Calculated properties

We ran transition-state theory on optB88-vdW//r²SCAN+rVV10 on the reaction Ru(tmm)(CO)3 → Ru(tmm)(CO)2* + CO* (Ru(tmm)(CO)3 = tricarbonyl(trimethylenemethane)ruthenium) at a full inhibitor layer of butanethiol (bound by BuSH → C4H9S* + ½ H2; 6.1 per nm²), less one molecule per cell, on clean (111) surface of copper (1.48 nm² cell, gas at 10 Pa) (remark: not checked against measurements; from a constrained structure, not a true saddle; the inhibitors move aside, over an unknown barrier; with estimated vibrations) and found that its lg(k/s⁻¹) for the reaction starting from the adsorbed state, 250 °C is -17.8.